Simulation summary

Q: What does r2SCAN meta-GGA give for a substitutional titanium impurity at the zirconium site (Ti_Zr) (next to 2 N and 2 Ru) in Zr4RuN2 [Cmcm, No. 63] (1/16 substitution)?
A: The lattice constant a is 3.283 Å, the lattice constant b is 11.14 Å, the lattice constant c is 11.75 Å, the mean distance from the doped site to its 4 nearest neighbours is 2.400 Å and the change in volume per atom is -1.210 %.

Q: What does r2SCAN meta-GGA give for a substitutional selenium impurity at the oxygen site (Se_O) in alpha-PbO2-type germanium dioxide [Pbcn, No. 60] (1/16 substitution)?
A: The lattice constant a is 4.445 Å, the lattice constant b is 5.500 Å, the lattice constant c is 4.863 Å, the mean distance from the doped site to its 3 nearest neighbours is 2.243 Å and the change in volume per atom is 8.535 %.